{"compound": "amorphous phase of InGaZnO4 (3 K/ps quench)", "system": "Ga atom (bonded to 5 O; 2.91 Å from the defect) at interstitial H (charge +1; as a hydroxyl; nearest metals Zn at 2.4 Å, Zn at 2.5 Å, In at 2.6 Å, Ga at 2.9 Å and In at 3.0 Å)", "method": "DFT (r2SCAN)", "remark": "not checked against measurements; a learned potential made the glass; includes a lasting rearrangement of the glass; without the cell's charged background, about 0.2 eV higher per unit of positive charge; with the core hole its sign may differ", "Ga 1s binding energy shift in the initial-state approximation, relative to the Ga mean in the pristine film [eV]": -0.15, "initial-state Ga 1s core-level shift (CLS) from the same atom's binding energy in the pristine structure [eV]": 0.24}
{"compound": "amorphous-phase Ga2O3", "system": "Ga atom (bonded to 4 O; 2.57 Å from the defect) at interstitial H (charge -1; as H on metal; nearest metals Ga at 1.6 Å, Ga at 2.4 Å, Ga at 2.6 Å, Ga at 2.9 Å and Ga at 2.9 Å)", "method": "DFT (r2SCAN)", "remark": "not checked against measurements; a learned potential made the glass; the structure isn't a minimum in HSE06; usually not the lowest form at this charge; without the cell's charged background, about 0.2 eV higher per unit of positive charge; with the core hole its sign may differ", "Ga 1s binding energy shift in the initial-state approximation, relative to the Ga mean in the pristine film [eV]": 0.20, "initial-state Ga 1s core-level shift (CLS) from the same atom's binding energy in the pristine structure [eV]": 0.08}
{"compound": "a-In–Ga–Zn–O with cation ratio In:Ga:Zn = 10:1:1", "system": "Ga atom (bonded to 4 O; 3.44 Å from the defect) at interstitial H (charge -1; as H on metal; nearest metals In at 1.9 Å, In at 2.3 Å, In at 2.9 Å, Ga at 3.1 Å and Ga at 3.4 Å)", "method": "DFT (r2SCAN)", "remark": "not checked against measurements; a learned potential made the glass; usually not the lowest form at this charge; without the cell's charged background, about 0.2 eV higher per unit of positive charge; with the core hole its sign may differ", "Ga 1s binding energy shift in the initial-state approximation, relative to the Ga mean in the pristine film [eV]": 0.35, "initial-state Ga 1s core-level shift (CLS) from the same atom's binding energy in the pristine structure [eV]": 0.04}
{"compound": "amorphous In-Ga-Zn oxide (In:Ga:Zn = 2:1:1)", "system": "Ga atom (bonded to 4 O; 3.32 Å from the defect) at an O vacancy (charge 0; the missing O was bonded to 3 In and 1 Zn; nearest metals In at 1.8 Å, In at 2.0 Å, Zn at 2.1 Å, In at 2.6 Å and Ga at 3.3 Å)", "method": "DFT (r2SCAN)", "remark": "not checked against measurements; a learned potential made the glass; with the core hole its sign may differ", "Ga 1s binding energy shift in the initial-state approximation, relative to the Ga mean in the pristine film [eV]": 0.29, "initial-state Ga 1s core-level shift (CLS) from the same atom's binding energy in the pristine structure [eV]": -0.06}
{"compound": "a-In–Ga–Zn–O with cation ratio In:Ga:Zn = 5:1:3", "system": "Ga atom (bonded to 4 O; 3.20 Å from the defect) at an O vacancy (charge 0; the missing O was bonded to 2 In and 2 Zn; nearest metals Zn at 1.7 Å, Zn at 1.8 Å, In at 2.4 Å, In at 2.7 Å and Zn at 2.7 Å)", "method": "DFT (r2SCAN)", "remark": "not checked against measurements; a learned potential made the glass; with the core hole its sign may differ", "Ga 1s binding energy shift in the initial-state approximation, relative to the Ga mean in the pristine film [eV]": -0.16, "initial-state Ga 1s core-level shift (CLS) from the same atom's binding energy in the pristine structure [eV]": -0.01}
{"compound": "a-In–Ga–Zn–O with cation ratio In:Ga:Zn = 2:2:1", "system": "Ga atom (with a share of the trapped electrons; neighbours O at 1.92, 1.95 and 2.05 Å; nearest metal In at 2.72 Å; 3.22 Å from the defect) at interstitial H (charge -1; as a hydroxyl; nearest metals Zn at 2.6 Å, In at 2.7 Å, In at 2.8 Å, In at 3.0 Å and Ga at 3.2 Å)", "method": "DFT (r2SCAN)", "remark": "not checked against measurements; a learned potential made the glass; metals trap two of the electrons, and in HSE06 such forms are almost never as stable as charge +1; includes a lasting rearrangement of the glass; without the cell's charged background, about 0.2 eV higher per unit of positive charge; with the core hole its sign may differ", "Ga 1s binding energy shift in the initial-state approximation, relative to the Ga mean in the pristine film [eV]": -0.02, "initial-state Ga 1s core-level shift (CLS) from the same atom's binding energy in the pristine structure [eV]": -0.43}
{"compound": "amorphous In-Ga-Zn oxide (In:Ga:Zn = 1:3:2)", "system": "Ga atom (bonded to 4 O; 2.97 Å from the defect) at interstitial H (charge -1; as H on metal; nearest metals Ga at 1.6 Å, Zn at 2.0 Å, Ga at 2.6 Å, Ga at 2.9 Å and Ga at 3.0 Å)", "method": "DFT (r2SCAN)", "remark": "not checked against measurements; a learned potential made the glass; usually not the lowest form at this charge; without the cell's charged background, about 0.2 eV higher per unit of positive charge; with the core hole its sign may differ", "Ga 1s binding energy shift in the initial-state approximation, relative to the Ga mean in the pristine film [eV]": -0.11, "initial-state Ga 1s core-level shift (CLS) from the same atom's binding energy in the pristine structure [eV]": 0.01}
{"compound": "a-In–Ga–Zn–O with cation ratio In:Ga:Zn = 3:1:1", "system": "Ga atom (neighbours O at 1.88, 1.96, 1.96 and 2.01 Å; H at 1.66 Å; nearest metal In at 2.95 Å; 1.66 Å from the defect) at an O vacancy holding one H (charge -1; as H on metal; the missing O was bonded to 3 In and 1 Ga; nearest metals Ga at 1.4 Å, In at 2.0 Å, In at 2.5 Å, In at 3.6 Å and Ga at 3.9 Å)", "method": "DFT (r2SCAN)", "remark": "not checked against measurements; a learned potential made the glass; metals trap two of the electrons, and in HSE06 such forms are almost never as stable as charge +1; without the cell's charged background, about 0.2 eV higher per unit of positive charge; with the core hole its sign may differ", "Ga 1s binding energy shift in the initial-state approximation, relative to the Ga mean in the pristine film [eV]": 0.07, "initial-state Ga 1s core-level shift (CLS) from the same atom's binding energy in the pristine structure [eV]": -0.02}
{"compound": "amorphous In-Ga oxide (In:Ga = 1:1)", "system": "Ga atom (bonded to 4 O; 3.50 Å from the defect) at an O vacancy holding one H (charge -1; as H on metal; the missing O was bonded to 1 In and 2 Ga; nearest metals Ga at 1.9 Å, Ga at 2.1 Å, In at 2.2 Å, In at 3.5 Å and Ga at 3.7 Å)", "method": "DFT (r2SCAN)", "remark": "not checked against measurements; a learned potential made the glass; metals trap two of the electrons, and in HSE06 such forms are almost never as stable as charge +1; without the cell's charged background, about 0.2 eV higher per unit of positive charge; with the core hole its sign may differ", "Ga 1s binding energy shift in the initial-state approximation, relative to the Ga mean in the pristine film [eV]": 0.21, "initial-state Ga 1s core-level shift (CLS) from the same atom's binding energy in the pristine structure [eV]": 0.04}
{"compound": "amorphous In-Ga-Zn oxide (In:Ga:Zn = 1:2:1)", "system": "Ga atom (bonded to 4 O; 2.52 Å from the defect) at interstitial H (charge -1; as a hydroxyl; nearest metals Ga at 2.5 Å, Ga at 2.6 Å, Ga at 2.9 Å, Ga at 3.0 Å and Zn at 3.2 Å)", "method": "DFT (r2SCAN)", "remark": "not checked against measurements; a learned potential made the glass; metals trap two of the electrons, and in HSE06 such forms are almost never as stable as charge +1; without the cell's charged background, about 0.2 eV higher per unit of positive charge; with the core hole its sign may differ", "Ga 1s binding energy shift in the initial-state approximation, relative to the Ga mean in the pristine film [eV]": 0.13, "initial-state Ga 1s core-level shift (CLS) from the same atom's binding energy in the pristine structure [eV]": 0.22}
{"compound": "a-In–Ga–Zn–O with cation ratio In:Ga:Zn = 2:1:2", "system": "Ga atom (neighbours O at 1.85, 1.89 and 1.94 Å; H at 1.54 Å; nearest metal Ga at 2.99 Å; 1.54 Å from the defect) at an O vacancy holding one H (charge +1; as H on metal; the missing O was bonded to 1 In and 2 Ga; nearest metals Ga at 2.1 Å, Ga at 2.4 Å, In at 2.7 Å, Zn at 3.2 Å and Zn at 3.2 Å)", "method": "DFT (r2SCAN)", "remark": "not checked against measurements; a learned potential made the glass; without the cell's charged background, about 0.2 eV higher per unit of positive charge; with the core hole its sign may differ", "Ga 1s binding energy shift in the initial-state approximation, relative to the Ga mean in the pristine film [eV]": 0.32, "initial-state Ga 1s core-level shift (CLS) from the same atom's binding energy in the pristine structure [eV]": 0.43}
{"compound": "amorphous In-Ga-Zn oxide (In:Ga:Zn = 3:1:2)", "system": "Ga atom (bonded to 4 O; 3.40 Å from the defect) at an O vacancy (charge 0; the missing O was bonded to 4 In; nearest metals In at 1.7 Å, In at 2.1 Å, In at 2.2 Å, In at 2.4 Å and Ga at 3.4 Å)", "method": "DFT (r2SCAN)", "remark": "not checked against measurements; a learned potential made the glass; includes a lasting rearrangement of the glass; with the core hole its sign may differ", "Ga 1s binding energy shift in the initial-state approximation, relative to the Ga mean in the pristine film [eV]": -0.07, "initial-state Ga 1s core-level shift (CLS) from the same atom's binding energy in the pristine structure [eV]": 0.00}